DFT results

At the HSE06-D3(BJ)//r2SCAN+rVV10 level, the reaction Ge2H6(g) → Ge2H5* + H* (dissociative adsorption) at neighbouring atoms of two dimers in one row (bare Si and bare Si) on clean Si(001) 2×1 (2.36 nm² cell) (remark: not checked against measurements) shows an E_ads of the unreacted molecule (negative = bound) of -0.92 eV and an E(product) − E(separated reactants) of -2.54 eV.